Compound, Symmetry, Functional, Mean bond length between the La site and its 6 nearest neighbours [angstrom]
monoclinic lanthanum zirconate (La2Zr2O7), C2/m, DFT (r2SCAN), 2.424
monoclinic lanthanum tungsten nitride (LaWN3), P21/m, DFT (r2SCAN), 2.528
monoclinic lanthanum niobate (LaNbO4), P21/c, DFT (r2SCAN), 2.440
monoclinic K2AcLaSe4, P2/m, DFT (r2SCAN), 3.053
monoclinic LAO (LaAlO3), P21/m, DFT (r2SCAN), 2.472
monoclinic Rb2InLaS4, P2/m, DFT (r2SCAN), 2.888
monoclinic BiIn2LaTe6, Cm, r2SCAN+D3(BJ), 3.210